First-principles data

Within r2SCAN, lanthanum pentaphosphide (P21/m, #11) (calculated at 300 K) is found to have a percentage ratio of third-order to harmonic forces under classical thermal sampling of 17, a 4ph percentage of the scattering rate of heat-carrying modes of 9 and a percentage contribution of tunneling to thermal conductivity of 8. Within r2SCAN, Sr2AgAuO4 (C2/m, #12) (calculated at 600 K) is found to have a percentage ratio of third-order to harmonic forces under classical thermal sampling of 30, a 4ph percentage of the scattering rate of heat-carrying modes of 14 and a percentage contribution of tunneling to thermal conductivity of 9. Within r2SCAN, SrZn2O3 (Immm, #71) (calculated at 300 K) is found to have a percentage ratio of third-order to harmonic forces under classical thermal sampling of 20, a 4ph percentage of the scattering rate of heat-carrying modes of 10 and a percentage contribution of tunneling to thermal conductivity of 10. Mg2Mn(PO4)2 (P21/c, #14) (calculated at 600 K) was studied in r2SCAN+U, where its percentage ratio of third-order to harmonic forces under classical thermal sampling equals 19, its 4ph percentage of the scattering rate of heat-carrying modes equals 16 and its percentage contribution of tunneling to thermal conductivity equals 21. anti-CdI2-type Ti2O (P-3m1) (at 300 K) was studied in r2SCAN, where its percentage ratio of third-order to harmonic forces under classical thermal sampling equals 14, its 4ph percentage of the scattering rate of heat-carrying modes equals 4 and its percentage contribution of tunneling to thermal conductivity equals 0.00. Within r2SCAN, BaNd2CoS5 (I4/mcm, #140) (calculated at 300 K) is found to have a percentage ratio of third-order to harmonic forces under classical thermal sampling of 18, a 4ph percentage of the scattering rate of heat-carrying modes of 8 and a percentage contribution of tunneling to thermal conductivity of 15. BaO3 (Aea2) (at 300 K) was studied in r2SCAN, where its percentage ratio of third-order to harmonic forces under classical thermal sampling equals 21, its 4ph percentage of the scattering rate of heat-carrying modes equals 22 and its percentage contribution of tunneling to thermal conductivity equals 11. Within r2SCAN, Gd2SnS5 (Pbam, #55) (calculated at 300 K) is found to have a percentage ratio of third-order to harmonic forces under classical thermal sampling of 17, a 4ph percentage of the scattering rate of heat-carrying modes of 5 and a percentage contribution of tunneling to thermal conductivity of 6. ZnBe3Te4 (P-43m, #215) (calculated at 300 K) was studied in r2SCAN, where its percentage ratio of third-order to harmonic forces under classical thermal sampling equals 17, its 4ph percentage of the scattering rate of heat-carrying modes equals 8 and its percentage contribution of tunneling to thermal conductivity equals 1. orthorhombic barium orthosilicate (calculated at 300 K) was studied in r2SCAN, where its percentage ratio of third-order to harmonic forces under classical thermal sampling equals 15, its 4ph percentage of the scattering rate of heat-carrying modes equals 20 and its percentage contribution of tunneling to thermal conductivity equals 29. Within r2SCAN, Ti5Te4 (I4/m, #87) (calculated at 300 K) (remark: These force constants put the top of the spectrum at 262 cm⁻¹, where frozen waves give 276, so the fit is doubtful) is found to have a percentage ratio of third-order to harmonic forces under classical thermal sampling of 19, a 4ph percentage of the scattering rate of heat-carrying modes of 5 and a percentage contribution of tunneling to thermal conductivity of 5. Within r2SCAN, BaSrO2 (R-3m, #166) (calculated at 300 K) is found to have a percentage ratio of third-order to harmonic forces under classical thermal sampling of 18, a 4ph percentage of the scattering rate of heat-carrying modes of 12 and a percentage contribution of tunneling to thermal conductivity of 6.